## amorphous In-Zn oxide (In:Zn = 5:1), O atom (bonded to 2 In and 2 Zn; 3.90 Å from the defect) at an O vacancy (charge 0; the missing O was bonded to 3 In; nearest metals In at 1.8 Å, In at 1.9 Å, In at 2.2 Å, Zn at 3.4 Å and Zn at 3.5 Å)
DFT (r2SCAN) results
remark: not checked against measurements; a learned potential made the glass; it may ionize in a larger cell; includes a lasting rearrangement of the glass; with the core hole its sign may differ
initial-state O 1s core-level shift (CLS) from the mean O binding energy in the defect-free film: -0.20 eV
change in the atom's initial-state O 1s binding energy on introducing the defect: -0.16 eV

## thermal ALD of TiSi2 on Si-terminated C49-TiSi2(021) (axes a < c < b) from Ti(C6H6)2, then SiH4, doses: 10 Pa for 2 s then 100 Pa for 10 s, with 5 s purges
a mean-field microkinetic model on r2SCAN+rVV10//rev-vdW-DF2 (worse than guessing on published processes) results
remark: this model missed its lab check; growth from the precursor alone may be false; the model has no sink for the precursor's carbon, so any that stays limits growth; no growth of TiSi2, with solid SiC favoured; that may be false, as this functional puts deposition too far uphill; the lack of growth may be false, as a ligand can't leave in the model
net number of Si atoms deposited per unit area per cycle at 100 °C: 0.00 atoms/nm²
net number of Ti atoms deposited per unit area per cycle at 100 °C: 0.00 atoms/nm²
net number of Si atoms deposited per unit area per cycle at 200 °C: 0.00 atoms/nm²
net number of Ti atoms deposited per unit area per cycle at 200 °C: 0.00 atoms/nm²
net number of Si atoms deposited per unit area per cycle at 300 °C: 0.00 atoms/nm²
net number of Ti atoms deposited per unit area per cycle at 300 °C: 0.00 atoms/nm²

## interstitial chlorine in amorphous indium gallium zinc oxide (In:Ga:Zn = 3:2:1), average over sites
HSE06 (relaxed in HSE06) results
remark: a learned potential made the glass; not checked against measurements; a lower hop is often missed; one hop doesn't show how mobile it is
lowest single-hop migration barrier of Cl, charge -1: 1.32 eV

## gaseous CoCp(NCMe), name: (acetonitrile)(cyclopentadienyl)cobalt
ωB97M-V without VV10//ωB97X-D3(BJ) results
remark: a ground state's spin is unsure
net dipole moment: 3.01 D

## alpha-quartz GeO2 (P3121), Hf on Ge's site next to interstitial H, charge +1, C1 symmetry, local vibrational mode: the highest of 3, mainly a stretch of O-H
RPBE at r2SCAN's lattice results
remark: rough, as the stretch pulls hard on its neighbours
harmonic frequency ω: 2717 cm^-1

## the reaction NH* + O* → OH* + N* on Si-terminated CoSi2(111) precovered with 5.4 SiCl per nm², 1.12 nm² cell
harmonic transition-state theory on RPBE//rev-vdW-DF2 results
remark: a lower minimum lies just before the saddle; only an estimate, as no saddle converged
log10(k<sub>f</sub>/s⁻¹) at 200 °C, per site at unit coverages: 7.7
log10(k<sub>f</sub>/s⁻¹) at 300 °C, per site at unit coverages: 8.9
log10(k<sub>f</sub>/s⁻¹) at 400 °C, per site at unit coverages: 9.7

## V_O+N near the interface of the La-doped HfO<sub>2</sub>/SiO<sub>2</sub> stack on Si(001), d = 0.2 Å into a-HfO<sub>2</sub> from the first SiO<sub>2</sub>/HfO<sub>2</sub> interface (interface 2)
DFT (r2SCAN) results
remark: one site in one model; includes a wider rearrangement of the stack; a lower structure may be missing; not checked against measurements
binding energy E<sub>b</sub> with respect to a free N atom (E<sub>F</sub> at the Si VBM, E<sub>b</sub> > 0 if bound): 3.35 eV
N detachment energy to a free atom (electron chemical potential at Si midgap, positive if bound): 4.49 eV
binding energy referenced to a single N atom in vacuum (n-type limit with E<sub>F</sub> at the Si CBM, positive for exothermic binding): 5.63 eV

## a-Ga-Zn-O (cation ratio Ga:Zn = 1:2), Zn atom (neighbours O at 1.96, 1.97, 2.02 and 2.06 Å; nearest metal Zn at 2.86 Å; 3.05 Å from the defect) at interstitial H (charge +1; as a hydroxyl; nearest metals Zn at 2.3 Å, Zn at 2.4 Å, Ga at 2.6 Å, Zn at 2.7 Å and Zn at 3.1 Å)
LAK ΔSCF on r2SCAN geometries results
remark: not checked against measurements; a learned potential made the glass; includes a lasting rearrangement of the glass; without the cell's charged background, about 0.2 eV higher per unit of positive charge
Zn 2p core-level shift (CLS) from the mean Zn binding energy in the pristine film: 0.24 eV

## MoO2Cl2 adsorbed on bare Si(111), with adatoms and rest atoms (2×2), coverage 0.65 per nm², intact
ωB97M-V//r2SCAN+rVV10 results
remark: the same calculation in r2SCAN+rVV10 missed its lab check; not fully relaxed; at best metastable, as a reacted form is lower in r2SCAN+rVV10
adsorption energy, defined as E(adsorbate/surface) − E(surface) − E(free adsorbate): -3.73 eV

## near-interface oxygen vacancy in the Al<sub>2</sub>O<sub>3</sub>/As-terminated In<sub>0.5</sub>Ga<sub>0.5</sub>As(001) stack, a-Al<sub>2</sub>O<sub>3</sub> region, 5.2 Å from interface 1 (top face of As-terminated In<sub>0.5</sub>Ga<sub>0.5</sub>As(001) facing Al<sub>2</sub>O<sub>3</sub>), 3-fold coordinated to Al
hybrid DFT (HSE06) results
remark: one site in one model; one charge is only metastable; the glass itself may hold the carrier; not converged with the cell's size; a lower structure may be missing; this method missed its lab check; includes rebonding
ΔQ (+2/0): 14.6 amu^½ Å

## SiH3(NMe2) adsorbed on bare WC(0001), ending in W, non-dissociative adsorption, θ = 1.14 nm⁻²
vdW-DF2 results
remark: the same calculation in r2SCAN+rVV10 missed its lab check
adsorption energy, defined as E(adsorbate/surface) − E(surface) − E(free adsorbate): -2.11 eV

## layer of Ni adatoms on the Al-terminated (100) surface of NiAl, simulation cell of 1.0 nm² in the surface plane
RPBE//rev-vdW-DF2 results
remark: not checked against measurements
E<sub>f</sub> per adsorbate at 1.0 nm⁻² (average, referenced to bulk Ni): -0.38 eV
E<sub>f</sub> per adsorbate at 10.0 nm⁻² (average, referenced to bulk Ni): -0.41 eV
E<sub>f</sub> per adsorbate at 12.1 nm⁻² (average, referenced to bulk Ni): -0.40 eV
E<sub>f</sub> per adsorbate at 23.1 nm⁻² (average, referenced to bulk Ni): -0.09 eV